DFT (r2SCAN) predicts that LaMg2Pd (Cmcm, #63) has a formation energy of -0.54 eV/atom. r²SCAN+rVV10 predicts that gallium orthoniobate (C2/m, #12) has a formation energy of -2.60 eV/atom. r²SCAN+rVV10 gives Dy2Ge6Se9 (P-31m, #162) a formation energy of -0.72 eV/atom. DFT (r2SCAN) predicts that CaY2Ni2 (R-3m) has a formation energy of -0.23 eV/atom. DFT (r2SCAN) predicts that SrHfGeO5 (C2/c) has a formation energy of -3.02 eV/atom. r²SCAN+rVV10 predicts that tungsten sulfide selenide (P-6, #174) has a formation energy of -0.73 eV/atom. DFT (r2SCAN) gives Na2BeSe2 (P-4m2, #115) a formation energy of -1.03 eV/atom. DFT (r2SCAN) predicts that Mo5Ge3 (I4/mcm, #140) has a formation energy of -0.10 eV/atom. DFT (r2SCAN) gives ScHf5N5 (C2/m, #12) a formation energy of -1.82 eV/atom. r²SCAN+rVV10 gives AlSi8As (R3m, #160) a formation energy of -0.08 eV/atom. r²SCAN+rVV10 gives RhSiSe (Pbca, #61) a formation energy of -0.68 eV/atom. DFT (r2SCAN) gives SiB2 (P6/mmm, #191) a formation energy of 0.65 eV/atom.